Calculated properties

Task: estimate the Meep, on r²SCAN result for tetragonal Fe7Co (P4/mmm, No. 123).
Answer: wire-grid polarizer extinction ratio at 365 nm 35.9 dB and optical transmission through the wire-grid polarizer (WGP) at 365 nm 65 %

Q: What does Meep, on r²SCAN give for trigonal Sc2Hf3N4 (P-3m1, No. 164)?
A: The wire-grid polarizer extinction ratio at 365 nm is 11.6 dB and the optical transmission through the wire-grid polarizer (WGP) at 365 nm is 71 %.

Q: What does Meep, on r²SCAN give for orthorhombic Fe5Ir3 (Cmmm, No. 65)?
A: The wire-grid polarizer extinction ratio at 365 nm is 39.1 dB and the optical transmission through the wire-grid polarizer (WGP) at 365 nm is 65 %.

Q: What does Meep, on r²SCAN give for hexagonal Hf2Se (P63/mmc, No. 194)?
A: The wire-grid polarizer extinction ratio at 365 nm is 27.7 dB and the optical transmission through the wire-grid polarizer (WGP) at 365 nm is 66 %.

Task: estimate the Meep, on r²SCAN result for Y6O (Pnma).
Answer: wire-grid polarizer extinction ratio at 365 nm 16.1 dB and optical transmission through the wire-grid polarizer (WGP) at 365 nm 60 %

Q: What does Meep, on r²SCAN give for monoclinic Mn2TiS4 (Cm, No. 8)?
A: The wire-grid polarizer extinction ratio at 365 nm is 19.7 dB and the optical transmission through the wire-grid polarizer (WGP) at 365 nm is 69 %.

Task: estimate the Meep, on r²SCAN result for VSb6O12 (R-3).
Answer: wire-grid polarizer extinction ratio at 365 nm 7.2 dB and optical transmission through the wire-grid polarizer (WGP) at 365 nm 81 %

Task: estimate the Meep, on r²SCAN result for hexagonal SrIn2 (P63/mmc, No. 194).
Answer: wire-grid polarizer extinction ratio at 365 nm 25.9 dB and optical transmission through the wire-grid polarizer (WGP) at 365 nm 69 %

Q: What does Meep, on r²SCAN give for orthorhombic K3Pd2O4 (Cmcm, No. 63)?
A: The wire-grid polarizer extinction ratio at 365 nm is 2.9 dB and the optical transmission through the wire-grid polarizer (WGP) at 365 nm is 87 %.

Task: estimate the Meep, on r²SCAN result for cubic Sc2Ir (Fd-3m, No. 227).
Answer: wire-grid polarizer extinction ratio at 365 nm 32.4 dB and optical transmission through the wire-grid polarizer (WGP) at 365 nm 65 %

Q: What does Meep, on r²SCAN give for hexagonal ScPdSn (P-62m, No. 189)?
A: The wire-grid polarizer extinction ratio at 365 nm is 31.6 dB and the optical transmission through the wire-grid polarizer (WGP) at 365 nm is 66 %.

Q: What does Meep, on r²SCAN give for Ba2PdSi3 (Fmmm)?
A: The wire-grid polarizer extinction ratio at 365 nm is 26.5 dB and the optical transmission through the wire-grid polarizer (WGP) at 365 nm is 65 %.

Q: What does Meep, on r²SCAN+U with the gap of HSE06 give for K2CoO2 (P21/c)?
A: The wire-grid polarizer extinction ratio at 365 nm is 0.0 dB and the optical transmission through the wire-grid polarizer (WGP) at 365 nm is 96 %.

Q: What does Meep, on r²SCAN give for Gd2RuPt (P4/mmm)?
A: The wire-grid polarizer extinction ratio at 365 nm is 28.8 dB and the optical transmission through the wire-grid polarizer (WGP) at 365 nm is 65 %.

Q: What does Meep, on r²SCAN give for rhombohedral Fe6CoAl (R-3m, No. 166)?
A: The wire-grid polarizer extinction ratio at 365 nm is 31.0 dB and the optical transmission through the wire-grid polarizer (WGP) at 365 nm is 66 %.

Q: What does Meep, on r²SCAN give for orthorhombic Sc2Zr3Ge4 (Pnma, No. 62) (gap: HSE06, wavelength: 365, period: 100, width: 30, height: 150)?
A: The wire-grid polarizer extinction ratio at 365 nm is 28.9 dB and the optical transmission through the wire-grid polarizer (WGP) at 365 nm is 65 %.

Task: estimate the Meep, on r²SCAN with the gap of HSE06 result for monoclinic Y5Ru2O12 (C2/m, No. 12).
Answer: wire-grid polarizer extinction ratio at 365 nm 2.6 dB and optical transmission through the wire-grid polarizer (WGP) at 365 nm 90 %

Task: estimate the Meep, on r²SCAN result for C11b FeAl2.
Answer: wire-grid polarizer extinction ratio at 365 nm 39.1 dB and optical transmission through the wire-grid polarizer (WGP) at 365 nm 63 %

Task: estimate the Meep, on r²SCAN result for rhombohedral TiNb2C2 (R-3m, No. 166).
Answer: wire-grid polarizer extinction ratio at 365 nm 32.9 dB and optical transmission through the wire-grid polarizer (WGP) at 365 nm 65 %

Task: estimate the Meep, on r²SCAN result for Hf2CS MAX phase (P63/mmc).
Answer: wire-grid polarizer extinction ratio at 365 nm 20.6 dB and optical transmission through the wire-grid polarizer (WGP) at 365 nm 66 %

Task: estimate the Meep, on r²SCAN result for monoclinic Cr2VTe4 (C2/m, No. 12).
Answer: wire-grid polarizer extinction ratio at 365 nm 24.8 dB and optical transmission through the wire-grid polarizer (WGP) at 365 nm 66 %

Q: What does Meep, on r²SCAN give for Hf2CN (P4/mmm)?
A: The wire-grid polarizer extinction ratio at 365 nm is 13.2 dB and the optical transmission through the wire-grid polarizer (WGP) at 365 nm is 72 %.

Q: What does Meep, on r²SCAN give for rhombohedral ScZrN2 (R-3m, No. 166)?
A: The wire-grid polarizer extinction ratio at 365 nm is 6.2 dB and the optical transmission through the wire-grid polarizer (WGP) at 365 nm is 80 %.

Task: estimate the Meep, on r²SCAN+rVV10 result for monoclinic MgRhP (P21/c, No. 14).
Answer: wire-grid polarizer extinction ratio at 365 nm 28.7 dB and optical transmission through the wire-grid polarizer (WGP) at 365 nm 65 %

Q: What does Meep, on r²SCAN give for tetragonal Ti5Re4Cu (P4/mmm, No. 123) (gap: HSE06, wavelength: 365, period: 100, width: 30, height: 200)?
A: The wire-grid polarizer extinction ratio at 365 nm is 65.0 dB and the optical transmission through the wire-grid polarizer (WGP) at 365 nm is 52 %.

Q: What does Meep, on r²SCAN give for cubic ZrAs (Fm-3m, No. 225)?
A: The wire-grid polarizer extinction ratio at 365 nm is 24.1 dB and the optical transmission through the wire-grid polarizer (WGP) at 365 nm is 66 %.

Q: What does Meep, on r²SCAN give for Hf3PN (Cmcm)?
A: The wire-grid polarizer extinction ratio at 365 nm is 23.8 dB and the optical transmission through the wire-grid polarizer (WGP) at 365 nm is 65 %.

Task: estimate the Meep, on r²SCAN result for monoclinic LiTi3O6 (C2/m, No. 12).
Answer: wire-grid polarizer extinction ratio at 365 nm 1.8 dB and optical transmission through the wire-grid polarizer (WGP) at 365 nm 93 %

Task: estimate the an index that was given by hand result for Bi2TeS5 (Cmcm) (gap: HSE06, wavelength: 365, period: 100, width: 30, height: 150) (remark: with an index that was given by hand).
Answer: wire-grid polarizer extinction ratio at 365 nm 29.1 dB, optical transmission through the wire-grid polarizer (WGP) at 365 nm 66 %, film RI at 365 nm 2.50 and imaginary refractive index k of the film at 365 nm 2.59

Task: estimate the Meep, on r²SCAN result for L12 Fe3Ga.
Answer: wire-grid polarizer extinction ratio at 365 nm 23.7 dB and optical transmission through the wire-grid polarizer (WGP) at 365 nm 66 %

Q: What does Meep, on r²SCAN give for trigonal Mg14AgIn (P3m1, No. 156)?
A: The wire-grid polarizer extinction ratio at 365 nm is 21.7 dB and the optical transmission through the wire-grid polarizer (WGP) at 365 nm is 83 %.

Q: What does Meep, on r²SCAN give for monoclinic Ni2CuB (C2/m, No. 12)?
A: The wire-grid polarizer extinction ratio at 365 nm is 21.1 dB and the optical transmission through the wire-grid polarizer (WGP) at 365 nm is 64 %.